Crystal, Space group, Functional, Result
γ-brass Au5Zn8, -, r²SCAN, density 12.44 g/cm³; energy above competing phases 26 meV/atom; cohesive energy 2.40 eV/atom; states at Fermi level 0.12 per eV per atom
O9Sb2Si3, P6_3/m, r²SCAN, electronic permittivity by r2SCAN 3.21